With PBEsol ΔSCF on r2SCAN+rVV10 geometries, we obtain for a Cl atom (bonded to Ga of the surface) of reacted BCl3 (split into BCl2 (on O and Zn) and Cl (on Ga)) on bare amorphous InGaZnO4 (coverage 0.86 per nm²) (remark: not checked against measurements; one small patch, and a learned potential made the glass; other products may be lower) a core-level Cl 2p3/2 binding-energy shift (relative to Cl bonded to B in gaseous BCl3) of -2.18 eV.

With PBEsol ΔSCF on r2SCAN+rVV10 geometries, we obtain for a Cl atom (bonded to 3 Mo of the surface; one of 2 alike) of the adsorbed product of the step SiH2Cl* → SiH2* + Cl* (earlier: SiH2Cl2 dissociates at its bond to Cl) on bare Mo(110) (coverage 0.89 per nm²) (remark: not checked against measurements; the product may have lower forms) a core-level Cl 2p3/2 binding-energy shift (relative to Cl bonded to Si in gaseous SiH2Cl2, after adding the adsorbate-free surface's work function) of -2.29 eV.

Calculations on a Cl atom (in Cl2HOSi; bonded to Si; one of 2 alike) of the adsorbed product of the step O-SiCl3* + H2O → O-SiCl2(OH)* + HCl (earlier: SiCl4 binds at O-H and loses Cl as HCl) on α-cristobalite SiO2(101) with 4.9 single silanols per nm² (coverage 0.61 per nm²) with HSE06 ΔSCF on r2SCAN+rVV10 geometries (remark: not checked against measurements; the product may have lower forms) yield a core-level Cl 2p3/2 binding-energy shift (relative to Cl bonded to Si in gaseous SiCl4) of -0.81 eV.

With r2SCAN ΔSCF on r2SCAN+rVV10 geometries, we obtain for a Cl atom (bonded to W, and to Ru of the surface; one of 2 alike) of intact adsorbed WCl5 on bare Ru(0001) slab (θ = 0.99 nm⁻²) (remark: not checked against measurements; at best metastable, as a reacted form is lower) a core-level Cl 2p3/2 binding-energy shift (relative to Cl bonded to H in gaseous HCl, after adding the adsorbate-free surface's work function) of -3.49 eV, an initial-state part of the Cl 2p3/2 shift (relative to Cl bonded to H in gaseous HCl, after adding the adsorbate-free surface's work function) of 0.82 eV and a final-state (screening) part of the Cl 2p3/2 shift (relative to Cl bonded to H in gaseous HCl, after adding the adsorbate-free surface's work function) of -4.31 eV.

With PBEsol ΔSCF on r2SCAN+rVV10 geometries, we obtain for a Cl atom (bonded to Ti; Cl-Ti 2.17 Å) of intact adsorbed TiCl4 on amorphous Al$_2$O$_3$ surface with F at an areal density of 7.2 atoms/nm² (θ = 0.90 nm⁻²) (remark: not checked against measurements; one small patch, and a learned potential made the glass; the surface is metastable, as it has a lower form; partly dissociated, with a bond stretched by over 18%; a bond of the surface opens) a core-level Cl 2p3/2 binding-energy shift (relative to Cl bonded to Ti in gaseous TiCl4) of -0.87 eV.

Calculations on a Cl atom (in Cl3Hf; bonded to Hf; Cl-Hf 2.33 Å) of reacted HfCl4 (split into Cl3Hf (on Al and Ru) and Cl (on Al and Ru)) on clean RuAl(110) slab (θ = 1.00 nm⁻²) with r2SCAN ΔSCF on r2SCAN+rVV10 geometries (remark: not checked against measurements; other products may be lower) yield a core-level Cl 2p3/2 binding-energy shift (relative to Cl bonded to Hf in gaseous HfCl4, after adding the adsorbate-free surface's work function) of -2.88 eV, an initial-state part of the Cl 2p3/2 shift (relative to Cl bonded to Hf in gaseous HfCl4, after adding the adsorbate-free surface's work function) of -0.92 eV and a final-state (screening) part of the Cl 2p3/2 shift (relative to Cl bonded to Hf in gaseous HfCl4, after adding the adsorbate-free surface's work function) of -1.96 eV.

Calculations on a Cl atom (in AlCl2H5HfN3; bonded to Al) of the adsorbed product of the step Hf-N-H* + AlCl3 → Hf-N-AlCl2* + HCl (earlier: HfCl4 binds at N-H and loses Cl as HCl, then NH3 replaces the grafted group's Cl with NH2, releasing HCl (three times)) on β-Si$_3$N$_4$ (0001) with surface densities of 6.0 nm⁻² for NH$_2$ and 6.0 nm⁻² for NH (θ = 0.67 nm⁻²) with r2SCAN ΔSCF on r2SCAN+rVV10 geometries (remark: not checked against measurements; the product may have lower forms) yield a core-level Cl 2p3/2 binding-energy shift (relative to Cl bonded to Al in gaseous AlCl3) of -3.85 eV, an initial-state part of the Cl 2p3/2 shift (relative to Cl bonded to Al in gaseous AlCl3) of -2.91 eV and a final-state (screening) part of the Cl 2p3/2 shift (relative to Cl bonded to Al in gaseous AlCl3) of -0.94 eV.

Calculations on a Cl atom (bonded to Si of the surface) of the adsorbed product of the step HfCl4 → HfCl3* + Cl* on bare Si(100), with buckled dimers (p(2×2)) (coverage 0.85 per nm²) with HSE06 ΔSCF on r2SCAN+rVV10 geometries (remark: not checked against measurements; the product may have lower forms) yield a core-level Cl 2p3/2 binding-energy shift (relative to Cl bonded to Hf in gaseous HfCl4) of -2.18 eV.